Calculated properties

Compound	Symmetry	Method	Atomic volume [Å³ per atom]
monoclinic TbHoCl6	C2, #5	r2SCAN+rVV10	30
orthorhombic SrScIn2	Pmma, #51	r²SCAN	27
tetragonal La2Ni3IrGa4	P-4m2, #115	r²SCAN	18
HgH4TeO6	Pna21	r2SCAN+rVV10	11
triclinic C5H5F5O2Zn	P-1, #2	r2SCAN+rVV10	10
monoclinic C9H11N3O4	P2_1, #4	r2SCAN+rVV10	9
monoclinic SrSb3Te6	P2_1/m, #11	r2SCAN+rVV10	34
Mn2Co2NiPtGa2	P-4m2	r²SCAN	13
trigonal RbAgZrCl6	P-31c, #163	r2SCAN+rVV10	31
rhombohedral La2Ni5Zn2	R-3m, #166	r²SCAN	16
orthorhombic ZrGeAs	Pnma, #62	r²SCAN	19
rhombohedral Sc3ZnC	R-3c, #167	r²SCAN	18
orthorhombic Ca2NiC4	Ibam, #72	r²SCAN	14
monoclinic CaLa2RhO6	P2_1/c, #14	r²SCAN	14
CaAl2GeO6	R-3	r²SCAN	11
monoclinic MoCrC	P2_1/c, #14	r²SCAN	12
tetragonal BaPt2Al9	I4_1/amd, #141	r²SCAN	18
triclinic TlMnGe2Br8	P-1, #2	r2SCAN+U+rVV10	30
LaPt2O4	I41/a	r²SCAN	13
Cs5H2F3	C2/m	r2SCAN+rVV10	29
monoclinic Lu5Tc2O12	C2/m, #12	r²SCAN	12
hexagonal Y2(SeO3)3	P6_3/m, #176	r²SCAN	19
orthorhombic BaMgSnSb2	Cmc2_1, #36	r2SCAN+rVV10	33
tetragonal Nb5Pd4Au	P4/mmm, #123	r²SCAN	16